[HSE06 hybrid DFT] Ti6Ir7Al16 (space group Fm-3m, no. 225), zinc dopant on an aluminum site (13-fold site), sublattice concentration 1/16: ΔE_sub = 1.25 eV
[r2SCAN meta-GGA] BaCuBiTe3 (space group P-1), Ti substituting for Bi, 1 in 6: ΔE_sub = -1.37 eV
[BEEF-vdW] TaNb6Ru7 (space group P-1, no. 2), tungsten dopant on a niobium site (8-fold site), sublattice concentration 1/12 (remark: doubtful: it includes the strain energy of another functional's geometry): ΔE_sub = 1.06 eV
[DFT-LDA] YTl2InBr6 (space group R3, no. 146), lead dopant on an indium site, sublattice concentration 1/4 (remark: doubtful: it includes the strain energy of another functional's geometry): ΔE_sub = 0.64 eV
[PET-OMAD-S (machine-learned potential)] Mg9AgIn2 (space group P4/mmm, no. 123), mercury dopant on an indium site, sublattice concentration 1/8: ΔE_sub = -0.32 eV
[SevenNet-0+D3(BJ) (machine-learned potential)] KO2Cl (space group Cmcm, no. 63), selenium dopant on a chlorine site, sublattice concentration 1/8: ΔE_sub = -1.53 eV
[r2SCAN meta-GGA] 2H-TaS2 (space group P63/mmc), O substituting for S, 1 in 16 (remark: doubtful: it includes the strain energy of another functional's geometry): ΔE_sub = -1.82 eV
[HSE06 hybrid DFT] Zr3Ta2Ge3 (space group P6_3/mcm, no. 193), yttrium dopant on a zirconium site, sublattice concentration 1/12: ΔE_sub = 0.17 eV